Relaxed structures from a DFT study of interstitial Al at the C core of the basal 90° Shockley partial in SiC (P63mc)

They can include metastable forms and reference structures, such as a clean host or a free molecule. Learned potentials proposed many of the starting structures, and made any amorphous part.

The defect in the dipole's cell (AlC448Si448, charge -1), relaxed in r2SCAN:
897
Lattice="19.5527 -20.1928 -1.5565 17.7566 20.1928 1.5522 0 0 12.3107" pbc="T T T"
Si 8.964 -2.364 -0.131
C 17.561 -17.967 -0.021
Si 19.353 -17.346 -0.018
C 19.445 -15.451 -0.016
Si 15.934 -14.794 -0.016
Si 21.236 -14.829 -0.016
C 15.967 -12.904 -0.015
C 21.279 -12.925 -0.016
Si 14.205 -12.271 -0.014
Si 19.51 -12.291 -0.016
Si 24.853 -12.327 -0.018
C 14.205 -10.398 -0.014
C 19.521 -10.399 -0.015
C 24.866 -10.411 -0.015
Si 12.43 -9.783 -0.014
Si 17.744 -9.767 -0.015
Si 23.086 -9.766 -0.015
Si 28.432 -9.774 -0.016
C 12.415 -7.912 -0.018
C 17.725 -7.875 -0.015
C 23.079 -7.853 -0.013
C 28.439 -7.842 -0.011
Si 8.878 -7.328 -0.018
Si 14.175 -7.279 -0.014
Si 19.495 -7.245 -0.014
Si 24.86 -7.208 -0.011
Si 30.23 -7.215 -0.02
C 8.88 -5.474 -0.032
C 14.139 -5.404 -0.014
C 19.448 -5.356 -0.015
C 24.833 -5.294 -0.007
C 30.253 -5.296 -0.024
Si 10.643 -4.877 -0.009
Si 5.396 -4.797 -0.015
Si 15.885 -4.748 -0.013
Si 21.212 -4.712 -0.015
Si 32.071 -4.696 -0.016
Si 26.62 -4.626 0.027
C 10.651 -3.053 0.004
C 5.462 -2.928 -0.013
C 15.794 -2.858 -0.011
C 21.107 -2.816 -0.019
C 32.147 -2.789 -0.022
Si 14.006 -2.251 -0.009
Si 3.752 -2.233 -0.005
Si 19.292 -2.2 -0.018
Si 24.652 -2.12 0.007
Si 30.364 -2.112 -0.033
C 13.822 -0.365 -0.002
C 3.898 -0.341 -0.005
C 19.103 -0.315 -0.022
C 35.965 -0.307 -0.019
Si 12.002 0.221 0.039
C 26.567 -2.69 0.087
Si 5.747 0.242 0.069
Si 27.172 0.54 0.366
Si 9.367 0.169 1.389
Si 25.087 0.537 1.399
C 20.207 -17.985 1.525
Si 22.02 -17.372 1.525
C 22.108 -15.473 1.524
C 16.798 -15.432 1.522
Si 23.914 -14.864 1.522
Si 18.578 -14.81 1.521
C 13.325 -12.878 1.525
C 18.619 -12.914 1.522
C 23.949 -12.95 1.522
Si 16.855 -12.281 1.523
Si 22.177 -12.304 1.523
C 11.549 -10.401 1.527
C 16.86 -10.398 1.524
C 22.191 -10.402 1.524
C 27.537 -10.42 1.523
Si 9.772 -9.794 1.527
Si 15.086 -9.774 1.525
Si 20.41 -9.767 1.524
Si 25.76 -9.766 1.523
C 9.765 -7.929 1.52
C 15.068 -7.892 1.524
C 20.395 -7.867 1.525
C 25.761 -7.841 1.527
Si 11.534 -7.319 1.528
Si 16.831 -7.258 1.524
Si 22.172 -7.233 1.526
Si 27.547 -7.198 1.532
C 11.52 -5.466 1.532
C 6.261 -5.434 1.52
C 16.787 -5.376 1.523
C 22.127 -5.337 1.526
C 27.555 -5.276 1.543
Si 8.03 -4.811 1.496
Si 13.255 -4.787 1.527
Si 18.542 -4.731 1.524
Si 23.898 -4.682 1.529
Si 29.379 -4.663 1.529
C 2.848 -2.876 1.526
C 8.086 -2.925 1.457
C 13.2 -2.902 1.535
C 18.444 -2.839 1.522
C 23.787 -2.787 1.531
C 29.447 -2.764 1.529
Si 6.351 -2.255 1.51
Si 11.425 -2.314 1.529
Si 16.65 -2.22 1.522
Si 21.955 -2.179 1.526
Si 33.098 -2.177 1.522
C 6.467 -0.453 1.541
C 1.266 -0.321 1.529
C 16.483 -0.335 1.516
C 21.716 -0.296 1.524
C 33.334 -0.284 1.494
Si 3.061 0.294 1.522
Si 14.693 0.289 1.511
Si 19.921 0.327 1.53
Si 35.132 0.333 1.516
Si 29.916 0.394 1.52
C 8.967 2.059 1.461
C 3.317 2.189 1.535
C 14.444 2.18 1.519
C 19.745 2.22 1.534
C 24.917 2.388 1.547
Si 10.788 2.723 1.515
Si 5.156 2.787 1.529
Si 16.193 2.827 1.527
Si 21.484 2.867 1.534
Si 31.85 2.895 1.539
C 10.695 4.638 1.533
C 5.237 4.689 1.536
C 16.089 4.716 1.535
C 21.408 4.751 1.541
C 31.916 4.782 1.539
Si 7.056 5.274 1.526
Si 12.476 5.303 1.537
Si 17.853 5.358 1.537
Si 23.155 5.409 1.548
Si 28.427 5.465 1.545
C 7.077 7.206 1.534
C 12.446 7.219 1.539
C 17.807 7.252 1.539
C 23.124 7.287 1.547
C 28.427 7.33 1.541
Si 10.653 7.842 1.536
Si 16.018 7.867 1.539
Si 21.347 7.892 1.543
Si 26.653 7.925 1.548
C 10.657 9.764 1.539
C 16.007 9.762 1.54
C 21.331 9.769 1.543
C 26.645 9.785 1.542
Si 14.228 10.397 1.54
Si 19.558 10.397 1.541
Si 24.868 10.394 1.543
C 14.245 12.303 1.543
C 19.567 12.286 1.542
C 24.865 12.26 1.54
Si 16.032 12.925 1.543
Si 21.343 12.903 1.541
C 16.08 14.818 1.544
C 21.376 14.78 1.542
Si 17.874 15.445 1.544
C 17.971 17.34 1.545
Si 16.227 17.99 1.543
Si 27.659 -2.097 1.603
C 11.237 -0.439 1.563
C 30.077 2.289 1.554
Si 26.665 2.996 1.598
C 26.668 4.852 1.571
C 28.149 -0.241 1.735
C 8.884 -5.456 3.043
C 5.455 -2.936 3.046
Si 8.895 -2.345 3.036
Si 24.692 -2.124 3.04
C 13.923 -0.372 3.048
C 30.805 -0.252 3.011
C 24.424 -0.239 2.996
Si 5.638 0.219 2.984
Si 12.154 0.237 3.009
Si 22.571 0.359 3.043
Si 32.546 0.359 3.047
C 11.781 2.084 2.993
Si 7.938 2.647 2.987
C 17.556 -17.966 3.059
Si 19.349 -17.344 3.061
C 19.442 -15.45 3.061
Si 15.944 -14.78 3.061
Si 21.233 -14.829 3.06
C 15.974 -12.895 3.063
C 21.277 -12.925 3.061
Si 14.207 -12.272 3.065
Si 19.509 -12.291 3.062
Si 24.856 -12.327 3.058
C 14.207 -10.4 3.065
C 19.52 -10.399 3.063
C 24.867 -10.411 3.062
Si 12.433 -9.786 3.067
Si 17.743 -9.768 3.064
Si 23.086 -9.766 3.063
Si 28.432 -9.773 3.063
C 12.422 -7.918 3.066
C 17.724 -7.876 3.065
C 23.079 -7.853 3.064
C 28.439 -7.84 3.072
Si 8.882 -7.318 3.054
Si 14.18 -7.281 3.063
Si 19.494 -7.246 3.065
Si 24.86 -7.208 3.065
Si 30.23 -7.215 3.073
C 14.151 -5.408 3.062
C 19.446 -5.357 3.066
C 24.835 -5.297 3.065
C 30.255 -5.296 3.08
Si 5.393 -4.803 3.055
Si 10.643 -4.836 3.062
Si 15.896 -4.752 3.064
Si 21.21 -4.713 3.065
Si 32.078 -4.703 3.07
Si 26.623 -4.628 3.072
C 10.637 -2.972 3.075
C 15.823 -2.865 3.065
C 21.099 -2.821 3.065
C 32.167 -2.808 3.073
C 26.574 -2.694 3.075
Si 14.049 -2.255 3.061
Si 3.74 -2.245 3.059
Si 19.287 -2.203 3.066
Si 30.402 -2.116 3.065
C 8.911 -0.493 3.101
C 3.846 -0.351 3.063
C 19.082 -0.319 3.063
C 35.961 -0.306 3.068
Si 0.46 0.315 3.082
Si 17.29 0.309 3.069
C 6.036 2.115 3.056
C 17.097 2.202 3.072
C 22.367 2.246 3.076
C 32.698 2.255 3.071
C 27.525 2.38 3.144
Si 13.506 2.787 3.063
Si 18.846 2.843 3.072
Si 24.079 2.933 3.097
Si 34.473 2.87 3.07
Si 29.273 3.002 3.089
C 7.962 4.593 3.051
C 13.401 4.686 3.075
C 18.756 4.731 3.076
C 24.038 4.804 3.098
C 29.299 4.855 3.079
Si 9.767 5.268 3.071
Si 15.173 5.336 3.077
Si 20.512 5.376 3.079
Si 31.068 5.441 3.078
Si 25.787 5.451 3.105
C 9.754 7.204 3.067
C 15.132 7.239 3.078
C 20.47 7.265 3.08
C 25.773 7.318 3.091
Si 7.978 7.848 3.071
Si 13.338 7.857 3.078
Si 18.689 7.879 3.079
Si 23.998 7.912 3.085
Si 29.311 7.927 3.081
C 13.333 9.764 3.079
C 18.673 9.765 3.08
C 23.986 9.778 3.081
Si 11.551 10.409 3.079
Si 16.897 10.397 3.079
Si 22.214 10.4 3.08
C 11.563 12.335 3.082
C 16.912 12.294 3.081
C 22.219 12.28 3.08
Si 13.36 12.944 3.08
Si 18.692 12.917 3.081
Si 23.994 12.89 3.076
C 13.4 14.845 3.081
C 18.736 14.804 3.082
Si 20.52 15.429 3.079
Si 15.208 15.462 3.082
C 15.305 17.36 3.082
Si 18.874 17.976 3.082
Si 27.871 0.566 3.437
C 8.017 -2.993 4.549
Si 9.953 0.069 4.507
Si 7.828 0.166 4.486
Si 29.96 0.542 4.467
C 20.206 -17.982 4.598
Si 22.017 -17.366 4.601
C 22.108 -15.469 4.598
C 16.795 -15.434 4.6
Si 23.913 -14.862 4.594
Si 18.576 -14.81 4.6
C 13.322 -12.884 4.604
C 18.618 -12.914 4.601
C 23.949 -12.948 4.595
Si 16.854 -12.28 4.603
Si 22.176 -12.303 4.598
C 11.55 -10.402 4.605
C 16.86 -10.397 4.604
C 22.191 -10.401 4.601
C 27.536 -10.42 4.599
Si 9.774 -9.794 4.601
Si 15.085 -9.771 4.604
Si 20.411 -9.766 4.602
Si 25.76 -9.764 4.601
C 9.768 -7.929 4.592
C 15.067 -7.889 4.605
C 20.397 -7.865 4.604
C 25.76 -7.839 4.605
Si 11.534 -7.309 4.601
Si 16.83 -7.258 4.605
Si 22.174 -7.23 4.603
Si 27.542 -7.189 4.61
C 6.243 -5.452 4.599
C 11.523 -5.446 4.6
C 16.786 -5.375 4.607
C 22.133 -5.331 4.604
C 27.532 -5.252 4.622
Si 8.008 -4.851 4.578
Si 13.273 -4.796 4.604
Si 18.541 -4.731 4.606
Si 23.91 -4.675 4.603
Si 29.334 -4.613 4.605
C 2.86 -2.87 4.614
C 13.246 -2.921 4.608
C 18.44 -2.839 4.608
C 23.821 -2.771 4.594
C 29.33 -2.637 4.6
Si 11.496 -2.352 4.602
Si 6.289 -2.343 4.593
Si 16.646 -2.221 4.612
Si 21.966 -2.176 4.598
Si 33.11 -2.178 4.604
C 6.215 -0.467 4.625
C 11.594 -0.47 4.624
C 1.305 -0.323 4.632
C 16.468 -0.336 4.618
C 21.715 -0.296 4.574
C 33.336 -0.285 4.601
Si 3.121 0.287 4.644
Si 14.671 0.284 4.626
Si 19.918 0.326 4.595
Si 35.131 0.335 4.61
Si 25.127 0.386 4.596
C 8.717 1.904 4.559
C 3.341 2.178 4.626
C 14.432 2.175 4.617
C 19.739 2.219 4.61
C 24.964 2.285 4.629
C 30.135 2.393 4.616
Al 10.802 2.717 4.603
Si 5.182 2.759 4.619
Si 16.187 2.822 4.614
Si 21.476 2.866 4.612
Si 31.884 2.939 4.612
C 5.248 4.67 4.617
C 10.666 4.699 4.608
C 16.09 4.713 4.615
C 21.405 4.753 4.617
C 26.666 4.838 4.646
C 31.936 4.812 4.614
Si 7.064 5.263 4.596
Si 12.462 5.303 4.613
Si 17.853 5.356 4.616
Si 23.148 5.421 4.624
Si 28.427 5.454 4.628
C 7.08 7.201 4.607
C 12.448 7.223 4.615
C 17.807 7.251 4.617
C 23.12 7.296 4.623
C 28.427 7.323 4.622
Si 10.653 7.84 4.613
Si 16.02 7.869 4.617
Si 21.344 7.895 4.619
Si 26.654 7.925 4.626
C 10.657 9.763 4.617
C 16.008 9.763 4.618
C 21.329 9.771 4.618
C 26.645 9.785 4.619
Si 14.228 10.399 4.618
Si 19.556 10.398 4.619
Si 24.87 10.398 4.618
C 14.245 12.307 4.62
C 19.566 12.286 4.619
C 24.868 12.268 4.615
Si 16.033 12.926 4.62
Si 21.341 12.903 4.618
C 16.081 14.82 4.621
C 21.374 14.78 4.617
Si 17.875 15.447 4.621
C 17.975 17.344 4.625
Si 16.228 17.99 4.623
Si 27.382 -2.069 4.669
Si 26.671 2.977 4.671
C 26.899 -0.235 4.796
C 8.881 -0.509 5.873
C 17.558 -17.966 6.132
Si 19.349 -17.342 6.136
C 19.443 -15.449 6.137
Si 15.934 -14.793 6.139
Si 21.234 -14.826 6.136
C 15.967 -12.903 6.14
C 21.278 -12.923 6.137
Si 14.205 -12.27 6.141
Si 19.509 -12.29 6.139
Si 24.852 -12.322 6.133
C 14.205 -10.397 6.142
C 19.521 -10.398 6.141
C 24.865 -10.408 6.139
Si 12.43 -9.782 6.144
Si 17.744 -9.766 6.142
Si 23.085 -9.764 6.14
Si 28.431 -9.773 6.138
C 12.416 -7.909 6.143
C 17.726 -7.875 6.144
C 23.078 -7.852 6.142
C 28.439 -7.841 6.144
Si 8.884 -7.334 6.128
Si 14.177 -7.278 6.146
Si 19.495 -7.245 6.143
Si 24.86 -7.207 6.144
Si 30.23 -7.215 6.136
C 8.887 -5.482 6.111
C 19.448 -5.355 6.145
C 24.832 -5.293 6.148
C 30.253 -5.296 6.131
Si 5.389 -4.819 6.145
Si 10.636 -4.833 6.132
Si 15.891 -4.75 6.149
Si 21.212 -4.711 6.143
Si 32.071 -4.696 6.139
C 10.622 -2.965 6.121
C 21.105 -2.815 6.14
C 32.147 -2.789 6.133
Si 8.873 -2.365 6.06
Si 19.289 -2.201 6.146
Si 30.364 -2.111 6.121
C 19.092 -0.315 6.149
C 24.246 -0.265 6.099
C 35.974 -0.307 6.142
C 30.624 -0.218 6.073
Si 22.506 0.349 6.124
Si 32.475 0.37 6.117
C 22.358 2.246 6.146
C 32.685 2.257 6.149
Si 7.954 2.678 6.145
C 7.962 4.611 6.133
Si 9.77 5.277 6.141
Si 7.977 7.85 6.149
C 14.143 -5.403 6.151
Si 26.62 -4.626 6.183
C 5.451 -2.939 6.155
C 15.808 -2.862 6.155
C 26.566 -2.689 6.242
Si 14.03 -2.252 6.164
Si 3.745 -2.249 6.169
Si 24.651 -2.12 6.163
C 3.95 -0.356 6.235
C 13.885 -0.371 6.2
Si 0.459 0.318 6.158
Si 12.111 0.251 6.248
Si 17.283 0.31 6.163
C 6.072 2.11 6.187
C 11.778 2.096 6.226
C 17.095 2.202 6.158
C 27.516 2.357 6.222
Si 13.504 2.788 6.165
Si 18.845 2.841 6.154
Si 24.074 2.937 6.15
Si 34.467 2.868 6.15
Si 29.266 2.951 6.171
C 13.4 4.687 6.152
C 18.756 4.73 6.156
C 24.035 4.807 6.156
C 29.293 4.825 6.165
Si 15.173 5.336 6.153
Si 20.512 5.375 6.157
Si 25.787 5.449 6.178
Si 31.061 5.43 6.156
C 9.755 7.209 6.159
C 15.132 7.239 6.155
C 20.47 7.264 6.158
C 25.773 7.317 6.167
Si 13.339 7.857 6.153
Si 18.688 7.878 6.157
Si 23.998 7.911 6.162
Si 29.311 7.929 6.159
C 13.334 9.762 6.157
C 18.672 9.764 6.157
C 23.985 9.778 6.157
Si 11.553 10.405 6.157
Si 16.897 10.396 6.158
Si 22.211 10.396 6.157
C 11.569 12.324 6.16
C 16.912 12.294 6.159
C 22.213 12.274 6.157
Si 13.362 12.941 6.161
Si 18.692 12.917 6.158
Si 23.986 12.878 6.154
C 13.406 14.841 6.163
C 18.738 14.805 6.16
Si 20.523 15.429 6.159
Si 15.211 15.46 6.161
C 15.312 17.358 6.163
Si 18.882 17.975 6.167
Si 5.798 0.214 6.297
Si 27.172 0.54 6.52
Si 9.31 0.219 7.492
Si 8.013 -4.885 7.643
C 8.036 -3.053 7.587
C 33.331 -0.283 7.647
Si 25.088 0.537 7.553
C 8.975 2.104 7.632
C 20.2 -17.98 7.676
Si 22.011 -17.36 7.68
C 22.105 -15.464 7.676
C 16.798 -15.431 7.677
Si 23.911 -14.856 7.672
Si 18.577 -14.808 7.676
C 13.325 -12.878 7.681
C 18.619 -12.912 7.677
C 23.949 -12.944 7.673
Si 16.854 -12.28 7.678
Si 22.176 -12.301 7.677
C 11.549 -10.403 7.682
C 16.86 -10.397 7.68
C 22.19 -10.4 7.679
C 27.538 -10.422 7.677
Si 9.773 -9.795 7.682
Si 15.085 -9.772 7.681
Si 20.41 -9.766 7.68
Si 25.76 -9.766 7.678
C 9.764 -7.93 7.674
C 15.067 -7.89 7.682
C 20.395 -7.866 7.682
C 25.762 -7.842 7.682
Si 11.526 -7.303 7.68
Si 16.83 -7.257 7.683
Si 22.172 -7.232 7.681
Si 27.547 -7.198 7.687
C 6.241 -5.464 7.681
C 11.501 -5.435 7.68
C 16.784 -5.373 7.687
C 22.127 -5.337 7.683
C 27.555 -5.276 7.698
Si 13.242 -4.774 7.683
Si 18.539 -4.729 7.684
Si 23.899 -4.682 7.685
Si 29.379 -4.663 7.684
C 2.851 -2.881 7.698
C 13.164 -2.886 7.687
C 18.436 -2.837 7.687
C 23.788 -2.787 7.687
C 29.447 -2.764 7.683
Si 6.339 -2.372 7.706
Si 11.379 -2.287 7.681
Si 16.637 -2.217 7.696
Si 21.955 -2.178 7.684
Si 33.097 -2.178 7.676
C 11.135 -0.412 7.712
C 1.284 -0.322 7.701
C 16.446 -0.332 7.716
C 21.716 -0.295 7.681
Si 3.082 0.298 7.725
Si 14.633 0.287 7.746
Si 19.922 0.328 7.69
Si 35.127 0.334 7.668
Si 29.915 0.394 7.675
C 3.322 2.19 7.7
C 14.431 2.179 7.715
C 19.745 2.22 7.692
C 30.076 2.289 7.709
C 24.917 2.389 7.702
Si 10.784 2.743 7.686
Si 5.159 2.783 7.702
Si 16.186 2.823 7.702
Si 21.484 2.867 7.69
Si 31.849 2.896 7.693
C 5.24 4.686 7.688
C 10.697 4.651 7.686
C 16.086 4.714 7.694
C 21.408 4.752 7.697
C 31.916 4.782 7.694
C 26.668 4.852 7.725
Si 7.055 5.286 7.669
Si 12.478 5.308 7.69
Si 17.851 5.356 7.694
Si 23.155 5.409 7.703
Si 28.427 5.465 7.7
C 7.075 7.213 7.683
C 12.447 7.222 7.692
C 17.806 7.251 7.696
C 23.124 7.287 7.701
C 28.427 7.329 7.696
Si 10.654 7.845 7.693
Si 16.017 7.866 7.695
Si 21.346 7.89 7.697
Si 26.653 7.926 7.703
C 10.657 9.765 7.697
C 16.007 9.761 7.697
C 21.329 9.767 7.696
C 26.645 9.787 7.696
Si 14.228 10.397 7.697
Si 19.556 10.395 7.696
Si 24.869 10.394 7.696
C 14.245 12.303 7.699
C 19.564 12.284 7.697
C 24.866 12.262 7.692
Si 16.033 12.925 7.699
Si 21.339 12.898 7.697
C 16.081 14.818 7.7
C 21.371 14.776 7.698
Si 17.876 15.445 7.7
C 17.976 17.34 7.704
Si 16.231 17.99 7.701
Si 27.659 -2.097 7.758
Si 26.665 2.996 7.752
C 6.682 -0.541 7.929
C 28.148 -0.241 7.89
C 8.232 -0.537 8.749
Si 8.778 -2.357 9.115
C 24.428 -0.239 9.15
C 17.553 -17.965 9.213
Si 19.346 -17.342 9.214
C 19.441 -15.448 9.215
Si 15.944 -14.78 9.217
Si 21.232 -14.824 9.215
C 15.974 -12.895 9.219
C 21.278 -12.922 9.216
Si 14.206 -12.272 9.221
Si 19.508 -12.29 9.217
Si 24.853 -12.324 9.213
C 14.205 -10.399 9.22
C 19.52 -10.398 9.219
C 24.867 -10.409 9.217
Si 12.43 -9.783 9.219
Si 17.743 -9.768 9.22
Si 23.086 -9.765 9.218
Si 28.431 -9.775 9.219
C 12.416 -7.913 9.214
C 17.725 -7.876 9.221
C 23.079 -7.853 9.22
C 28.439 -7.842 9.227
Si 8.879 -7.332 9.214
Si 14.174 -7.276 9.218
Si 19.494 -7.246 9.221
Si 24.861 -7.209 9.221
Si 30.23 -7.215 9.228
C 8.872 -5.477 9.2
C 14.135 -5.4 9.217
C 19.446 -5.357 9.222
C 24.836 -5.297 9.221
C 30.255 -5.297 9.235
Si 5.391 -4.821 9.231
Si 10.61 -4.818 9.212
Si 15.88 -4.744 9.222
Si 21.21 -4.713 9.221
Si 32.077 -4.704 9.225
Si 26.623 -4.629 9.227
C 5.46 -2.949 9.243
C 10.56 -2.929 9.215
C 15.78 -2.852 9.225
C 21.099 -2.82 9.221
C 32.166 -2.808 9.228
C 26.576 -2.694 9.23
Si 3.75 -2.252 9.235
Si 13.982 -2.244 9.233
Si 19.286 -2.201 9.224
Si 24.694 -2.124 9.195
Si 30.401 -2.116 9.22
C 3.914 -0.353 9.249
C 19.083 -0.316 9.223
C 30.803 -0.252 9.165
C 35.95 -0.305 9.217
Si 0.442 0.32 9.232
Si 17.289 0.312 9.236
Si 22.576 0.36 9.197
Si 32.543 0.359 9.2
C 6.044 2.126 9.222
C 17.103 2.205 9.234
C 22.37 2.247 9.23
C 32.697 2.255 9.226
Si 7.931 2.712 9.165
Si 13.472 2.775 9.243
Si 18.849 2.845 9.23
Si 34.471 2.871 9.224
Si 29.274 3.002 9.244
C 7.949 4.633 9.196
C 13.387 4.675 9.233
C 18.756 4.732 9.232
C 29.299 4.855 9.235
Si 9.761 5.263 9.221
Si 15.166 5.33 9.233
Si 20.512 5.377 9.234
Si 31.068 5.441 9.233
C 9.758 7.196 9.231
C 15.127 7.235 9.234
C 20.47 7.265 9.236
C 25.774 7.318 9.245
Si 7.977 7.845 9.227
Si 13.334 7.852 9.234
Si 18.688 7.878 9.234
Si 23.998 7.911 9.24
Si 29.31 7.927 9.236
C 13.331 9.76 9.236
C 18.672 9.764 9.235
C 23.985 9.776 9.235
Si 11.551 10.409 9.236
Si 16.897 10.395 9.235
Si 22.21 10.392 9.235
C 11.563 12.335 9.238
C 16.911 12.293 9.237
C 22.21 12.269 9.235
Si 13.36 12.944 9.236
Si 18.691 12.914 9.237
Si 23.984 12.868 9.234
C 13.399 14.845 9.236
C 18.736 14.801 9.239
Si 20.519 15.422 9.241
Si 15.207 15.461 9.238
C 15.304 17.36 9.236
Si 18.877 17.974 9.246
C 13.717 -0.365 9.279
Si 5.715 0.232 9.303
Si 11.816 0.22 9.325
C 11.675 2.116 9.259
C 27.525 2.38 9.299
Si 24.081 2.933 9.252
C 24.039 4.805 9.253
Si 25.788 5.452 9.26
Si 27.872 0.566 9.593
Si 8.271 0.199 10.544
Si 29.96 0.542 10.623
Si 11.527 -7.312 10.749
C 11.506 -5.45 10.742
Si 8.008 -4.855 10.737
C 8.034 -2.999 10.706
C 23.823 -2.771 10.749
C 21.724 -0.295 10.726
Si 19.93 0.328 10.745
C 8.777 2.064 10.695
C 20.202 -17.981 10.75
Si 22.013 -17.362 10.751
C 22.106 -15.465 10.752
C 16.796 -15.434 10.756
Si 23.912 -14.856 10.75
Si 18.577 -14.811 10.757
C 13.321 -12.885 10.759
C 18.619 -12.914 10.757
C 23.949 -12.945 10.752
Si 16.855 -12.28 10.758
Si 22.176 -12.302 10.755
C 11.549 -10.401 10.758
C 16.859 -10.397 10.759
C 22.191 -10.4 10.757
C 27.537 -10.424 10.756
Si 9.772 -9.796 10.76
Si 15.085 -9.771 10.758
Si 20.411 -9.766 10.757
Si 25.761 -9.767 10.757
C 9.763 -7.932 10.754
C 15.065 -7.888 10.757
C 20.398 -7.865 10.758
C 25.761 -7.841 10.76
Si 16.828 -7.256 10.758
Si 22.175 -7.23 10.759
Si 27.543 -7.19 10.766
C 6.247 -5.461 10.761
C 16.781 -5.372 10.758
C 22.134 -5.332 10.759
C 27.533 -5.253 10.777
Si 13.248 -4.79 10.758
Si 18.536 -4.729 10.759
Si 23.911 -4.675 10.758
Si 29.334 -4.613 10.761
C 2.852 -2.874 10.768
C 13.18 -2.911 10.763
C 18.43 -2.836 10.76
C 29.33 -2.637 10.756
Si 11.4 -2.358 10.788
Si 6.339 -2.294 10.781
Si 16.629 -2.216 10.761
Si 21.97 -2.176 10.751
Si 33.107 -2.178 10.758
Si 27.383 -2.069 10.825
C 6.502 -0.402 10.844
C 1.28 -0.32 10.764
C 16.439 -0.331 10.763
C 33.331 -0.285 10.755
Si 3.084 0.298 10.781
Si 14.621 0.285 10.774
Si 35.124 0.335 10.762
Si 25.129 0.386 10.751
C 3.327 2.191 10.769
C 14.424 2.178 10.769
C 19.747 2.221 10.764
C 24.965 2.286 10.784
C 30.135 2.393 10.772
Si 10.685 2.666 10.765
Si 5.172 2.785 10.774
Si 16.184 2.823 10.768
Si 21.481 2.868 10.767
Si 31.884 2.938 10.768
Si 26.672 2.977 10.827
C 10.655 4.606 10.768
C 5.241 4.689 10.765
C 16.086 4.713 10.77
C 21.407 4.754 10.772
C 26.666 4.838 10.802
C 31.936 4.811 10.77
Si 7.058 5.277 10.756
Si 12.456 5.283 10.77
Si 17.852 5.356 10.771
Si 23.15 5.422 10.779
Si 28.427 5.453 10.784
C 7.078 7.209 10.765
C 12.437 7.206 10.771
C 17.806 7.251 10.773
C 23.121 7.296 10.778
C 28.427 7.322 10.777
Si 10.652 7.839 10.77
Si 16.017 7.866 10.772
Si 21.345 7.894 10.775
Si 26.654 7.924 10.782
C 10.656 9.761 10.773
C 16.007 9.761 10.773
C 21.328 9.768 10.775
C 26.645 9.784 10.775
Si 14.227 10.397 10.774
Si 19.556 10.396 10.774
Si 24.868 10.391 10.775
C 14.244 12.305 10.775
C 19.564 12.283 10.775
C 24.864 12.258 10.772
Si 16.032 12.925 10.775
Si 21.339 12.896 10.775
C 16.079 14.818 10.776
C 21.372 14.772 10.777
Si 17.873 15.445 10.778
C 17.969 17.341 10.78
Si 16.223 17.99 10.777
C 11.002 -0.534 10.983
C 26.9 -0.235 10.952
C 9.442 -0.561 11.75
C 30.624 -0.218 12.23
C 24.248 -0.265 12.255
Si 0.446 0.318 12.302
Si 17.3 0.312 12.291
Si 22.508 0.35 12.279
Si 32.476 0.37 12.274
C 6.043 2.144 12.317
C 11.705 2.113 12.28
C 17.105 2.204 12.301
C 22.36 2.246 12.302
C 32.685 2.256 12.305
Si 7.926 2.681 12.278
Si 13.485 2.786 12.299
Si 18.852 2.843 12.304
Si 24.075 2.937 12.306
Si 34.468 2.867 12.307
Si 29.266 2.951 12.327
C 7.953 4.617 12.297
C 13.394 4.682 12.307
C 18.758 4.731 12.309
C 24.036 4.807 12.311
C 29.293 4.824 12.321
Si 9.759 5.258 12.307
Si 15.17 5.334 12.308
Si 20.513 5.376 12.312
Si 25.787 5.449 12.334
Si 31.061 5.429 12.311
C 9.758 7.194 12.308
C 15.129 7.236 12.31
C 20.471 7.265 12.314
C 25.773 7.316 12.322
Si 7.977 7.843 12.307
Si 13.335 7.85 12.309
Si 18.689 7.879 12.312
Si 23.998 7.91 12.318
Si 29.311 7.929 12.313
C 13.333 9.757 12.311
C 18.673 9.764 12.313
C 23.985 9.775 12.315
Si 11.553 10.404 12.312
Si 16.897 10.396 12.313
Si 22.211 10.394 12.314
C 11.569 12.324 12.315
C 16.911 12.293 12.314
C 22.213 12.271 12.313
Si 13.362 12.941 12.316
Si 18.692 12.916 12.314
Si 23.987 12.872 12.313
C 13.405 14.841 12.318
C 18.736 14.803 12.316
Si 20.521 15.427 12.317
Si 15.209 15.46 12.316
C 15.309 17.358 12.317
Si 18.876 17.976 12.318
C 27.516 2.357 12.378
